Computed values

Compound & Space group & Method & Result \\
\hline
tetragonal CaY$_{4}$Zn$_{5}$ & P4/mmm, #123 & DFT-r2SCAN & EFG tensor eigenvalue V$_{zz}$ for Ca -1.41 ×10²¹ V/m²; EFG asymmetry (Ca) 0.00; magnitude of the Ca quadrupole coupling constant 1.39 MHz; highest-frequency Ca NQR line 0.299 MHz \\
orthorhombic NbRuPdPt & Pmmm, #47 & DFT-r2SCAN & mean atomic volume 15.0 Å3/atom \\